We ran r²SCAN shifted to the HSE06 gap on Eu2OsH6 [Fm-3m] and found that its direct-transition absorption coefficient α(589 nm) is 0.00 per μm and its maximum theoretical PV efficiency for a 0.5-micrometer-thick absorber (direct absorption only) is 18.6 %.
When Rb2YNpO6 [Fm-3m] is calculated with r²SCAN shifted to the HSE06 gap + SOC, the direct-transition absorption coefficient α(589 nm) is 0.00 per μm and the maximum theoretical PV efficiency for a 0.5-micrometer-thick absorber (direct absorption only) is 6.7 %.
We ran r²SCAN+rVV10 shifted to the HSE06 gap on ordered Cd0.25Zn0.75Te [P-43m] and found that its direct-transition absorption coefficient α(589 nm) is 1.4 per μm and its maximum theoretical PV efficiency for a 0.5-micrometer-thick absorber (direct absorption only) is 20.2 %.
When Ra2NbMoO6 [Fm-3m] is calculated with r²SCAN+U shifted to the HSE06 gap, the direct-transition absorption coefficient α(589 nm) is 0.041 per μm and the maximum theoretical PV efficiency for a 0.5-micrometer-thick absorber (direct absorption only) is 6.0 %.
When MgTiIrIn [F-43m] is calculated with r²SCAN shifted to the HSE06 gap, the direct-transition absorption coefficient α(589 nm) is 45 per μm and the maximum theoretical PV efficiency for a 0.5-micrometer-thick absorber (direct absorption only) is 20.3 %.
We ran r²SCAN shifted to the HSE06 gap on Bi12RuO20 [I23] and found that its direct-transition absorption coefficient α(589 nm) is 0.95 per μm and its maximum theoretical PV efficiency for a 0.5-micrometer-thick absorber (direct absorption only) is 19.8 %.
We ran r²SCAN shifted to the HSE06 gap on ZrAuIn [F-43m] and found that its direct-transition absorption coefficient α(589 nm) is 51 per μm and its maximum theoretical PV efficiency for a 0.5-micrometer-thick absorber (direct absorption only) is 19.3 %.
We ran r²SCAN shifted to the HSE06 gap on spinel CdIn2S4 and found that its direct-transition absorption coefficient α(589 nm) is 0.00 per μm and its maximum theoretical PV efficiency for a 0.5-micrometer-thick absorber (direct absorption only) is 10.0 %.
We ran r²SCAN shifted to the HSE06 gap on NaRa4Bi3O12 [Im-3m] and found that its direct-transition absorption coefficient α(589 nm) is 0.014 per μm and its maximum theoretical PV efficiency for a 0.5-micrometer-thick absorber (direct absorption only) is 13.0 %.
When KBaHgAs [F-43m] is calculated with r²SCAN shifted to the HSE06 gap + SOC, the direct-transition absorption coefficient α(589 nm) is 66 per μm and the maximum theoretical PV efficiency for a 0.5-micrometer-thick absorber (direct absorption only) is 25.7 %.
When Sr2LuFeO6 [Fm-3m] is calculated with r²SCAN+U shifted to the HSE06 gap, the direct-transition absorption coefficient α(589 nm) is 0.00 per μm and the maximum theoretical PV efficiency for a 0.5-micrometer-thick absorber (direct absorption only) is 7.9 %.
We ran r²SCAN shifted to the HSE06 gap on Sr2BiAlO6 [Fm-3m] and found that its direct-transition absorption coefficient α(589 nm) is 0.00 per μm and its maximum theoretical PV efficiency for a 0.5-micrometer-thick absorber (direct absorption only) is 5.9 %.
When half-Heusler TiPdSn is calculated with r²SCAN shifted to the HSE06 gap, the direct-transition absorption coefficient α(589 nm) is 70 per μm and the maximum theoretical PV efficiency for a 0.5-micrometer-thick absorber (direct absorption only) is 9.5 %.
We ran r²SCAN+U+rVV10 shifted to the HSE06 gap on Rb2NiMnBr6 [Fm-3m] and found that its direct-transition absorption coefficient α(589 nm) is 0.00 per μm and its maximum theoretical PV efficiency for a 0.5-micrometer-thick absorber (direct absorption only) is 3.3 %.
When CoCr2Se4 [Fd-3m] is calculated with r²SCAN shifted to the HSE06 gap, the direct-transition absorption coefficient α(589 nm) is 39 per μm and the maximum theoretical PV efficiency for a 0.5-micrometer-thick absorber (direct absorption only) is 14.5 %.
We ran r²SCAN+U shifted to the HSE06 gap on Tl2Mn2O7 [Fd-3m] and found that its direct-transition absorption coefficient α(589 nm) is 1.3 per μm and its maximum theoretical PV efficiency for a 0.5-micrometer-thick absorber (direct absorption only) is 11.7 %.
We ran r²SCAN shifted to the HSE06 gap + SOC on Mg6Bi2PN [Fm-3m] and found that its direct-transition absorption coefficient α(589 nm) is 27 per μm and its maximum theoretical PV efficiency for a 0.5-micrometer-thick absorber (direct absorption only) is 18.6 %.
We ran r²SCAN shifted to the HSE06 gap on half-Heusler TiPtSn [F-43m] and found that its direct-transition absorption coefficient α(589 nm) is 0.00 per μm and its maximum theoretical PV efficiency for a 0.5-micrometer-thick absorber (direct absorption only) is 9.9 %.
When TiIrBi [F-43m] is calculated with r²SCAN shifted to the HSE06 gap, the direct-transition absorption coefficient α(589 nm) is 8.0 per μm and the maximum theoretical PV efficiency for a 0.5-micrometer-thick absorber (direct absorption only) is 31.4 %.
When Ba3Pu4O12 [Im-3] is calculated with r²SCAN shifted to the HSE06 gap, the direct-transition absorption coefficient α(589 nm) is 0.00 per μm and the maximum theoretical PV efficiency for a 0.5-micrometer-thick absorber (direct absorption only) is 8.7 %.
We ran r²SCAN+rVV10 shifted to the HSE06 gap on Sr4As2Te [Fd-3m] and found that its direct-transition absorption coefficient α(589 nm) is 0.21 per μm and its maximum theoretical PV efficiency for a 0.5-micrometer-thick absorber (direct absorption only) is 8.6 %.
We ran r²SCAN shifted to the HSE06 gap on Sr3NF3 [Pm-3m] and found that its direct-transition absorption coefficient α(589 nm) is 0.00 per μm and its maximum theoretical PV efficiency for a 0.5-micrometer-thick absorber (direct absorption only) is 14.5 %.
When Cu2MgMn3O8 [P4332] is calculated with r²SCAN+U shifted to the HSE06 gap, the direct-transition absorption coefficient α(589 nm) is 60 per μm and the maximum theoretical PV efficiency for a 0.5-micrometer-thick absorber (direct absorption only) is 23.2 %.
We ran r²SCAN+rVV10 shifted to the HSE06 gap on Cs2PbGeBr6 [Fm-3m] and found that its direct-transition absorption coefficient α(589 nm) is 6.1 per μm and its maximum theoretical PV efficiency for a 0.5-micrometer-thick absorber (direct absorption only) is 30.3 %.
When LiZrIrSn [F-43m] is calculated with r²SCAN shifted to the HSE06 gap, the direct-transition absorption coefficient α(589 nm) is 0.00 per μm and the maximum theoretical PV efficiency for a 0.5-micrometer-thick absorber (direct absorption only) is 8.1 %.
We ran r²SCAN+rVV10 shifted to the HSE06 gap on BaCuAs [P213] and found that its direct-transition absorption coefficient α(589 nm) is 19 per μm and its maximum theoretical PV efficiency for a 0.5-micrometer-thick absorber (direct absorption only) is 22.5 %.
We ran r²SCAN+rVV10 shifted to the HSE06 gap on cubic Cs3Sb and found that its direct-transition absorption coefficient α(589 nm) is 12 per μm and its maximum theoretical PV efficiency for a 0.5-micrometer-thick absorber (direct absorption only) is 22.2 %.
When YRhZn4 [F-43m] is calculated with r²SCAN shifted to the HSE06 gap, the direct-transition absorption coefficient α(589 nm) is 82 per μm and the maximum theoretical PV efficiency for a 0.5-micrometer-thick absorber (direct absorption only) is 8.2 %.
We ran r²SCAN shifted to the HSE06 gap on Rb2InPuO6 [Fm-3m] and found that its direct-transition absorption coefficient α(589 nm) is 0.00 per μm and its maximum theoretical PV efficiency for a 0.5-micrometer-thick absorber (direct absorption only) is 7.6 %.
We ran r²SCAN+rVV10 shifted to the HSE06 gap on zincblende CdTe [F-43m] and found that its direct-transition absorption coefficient α(589 nm) is 4.9 per μm and its maximum theoretical PV efficiency for a 0.5-micrometer-thick absorber (direct absorption only) is 29.1 %.
When half-Heusler ScAuPb is calculated with r²SCAN shifted to the HSE06 gap, the direct-transition absorption coefficient α(589 nm) is 63 per μm and the maximum theoretical PV efficiency for a 0.5-micrometer-thick absorber (direct absorption only) is 1.3 %.
We ran r²SCAN shifted to the HSE06 gap on Ba2HgSn [Fm-3m] and found that its direct-transition absorption coefficient α(589 nm) is 80 per μm and its maximum theoretical PV efficiency for a 0.5-micrometer-thick absorber (direct absorption only) is 3.2 %.